Calculations on Rh on Si's site in zinc-blende SiGe in F-43m (an ordered alloy, charge -1) with r2SCAN (remark: such values missed their lab check; metastable, as the same atoms form a lower defect; one k-point can split like atoms by about 0.3 eV) yield an initial-state Ge 2p binding-energy shift from the perfect crystal (one atom 2.3 Å from the defect's centre) of -0.77 eV, an initial-state Ge 2p binding-energy shift from the perfect crystal (one atom 2.4 Å from the defect's centre, the lower in value of 2 sorts there) of -1.00 eV and an initial-state Ge 2p binding-energy shift from the perfect crystal (mean over 2 atoms 2.4 Å from the defect's centre, the higher in value of 2 sorts there) of -0.32 eV.
Calculations on the O interstitial next to the O interstitial (O_i–O_i) in α-Ge (at the measured lattice, charge 0) with r2SCAN (remark: such values missed their lab check; one k-point can split like atoms by about 0.3 eV) yield an initial-state Ge 2p binding-energy shift from the perfect crystal (mean over 2 atoms 4.1 Å from the defect's centre) of 0.04 eV, an initial-state Ge 2p binding-energy shift from the perfect crystal (mean over 2 atoms 4.2 Å from the defect's centre) of -0.13 eV, an initial-state Ge 2p binding-energy shift from the perfect crystal (mean over 2 atoms 4.4 Å from the defect's centre) of 0.01 eV and an initial-state Ge 2p binding-energy shift from the perfect crystal (one atom 5.7 Å from the defect's centre) of -0.23 eV.